We ran CHGNet 0.3.0 (machine-learned potential) on the (11-20) face of trigonal Al2Co (P-3m1, No. 164) (t_film = 6.9 Å) and found that its surface energy is 1.28 J/m2.
When the (001) surface of rock-salt ZrN (Fm-3m) (13.7 Å film) is calculated with DFT-PBE (remark: doubtful: it includes the strain energy of another functional's geometry), the surface energy is 1.34 J/m2.
We ran DFT-PBE on the (100) face of monoclinic ordered Mg0.6Zn0.4O (C2/m, No. 12) (t_film = 17.1 Å) (remark: doubtful: it includes the strain energy of another functional's geometry) and found that its surface energy is 2.89 J/m2.
When the (110) face of tetrataenite (FeNi) (t_film = 10.7 Å) is calculated with DFT-PBE, the surface energy is 2.39 J/m2.
We ran DFT-PBE on the (11-20) face of trigonal ordered Ga0.5Al0.5BN2 (P3m1, No. 156) (t_film = 7.2 Å) and found that its surface energy is 0.69 J/m2.
When the (111) surface of NiCu2 (Fm-3m) (9.5 Å film) is calculated with DFT-PBE, the surface energy is 1.04 J/m2.
We ran MEAM (force field) on the (10-10) face of rhombohedral PtNi (R-3m, No. 166) (t_film = 4.7 Å) and found that its surface energy is 1.91 J/m2.
When the (100) surface of HfWO4 (Cmmm) (13.5 Å film) is calculated with DFT (r2SCAN) (remark: doubtful: it includes the strain energy of another functional's geometry), the surface energy is 0.90 J/m2.